Simulation summary

Al2SbAs in P-4m2, interstitial W, an ordered alloy | r2SCAN+rVV10 | distance from the W atom to its nearest neighbour, Al (charge +2): 2.70 Å | distance from the W atom to its nearest neighbour, Al (charge +1): 2.65 Å | distance from the W atom to its nearest neighbour, Al (charge 0): 2.64 Å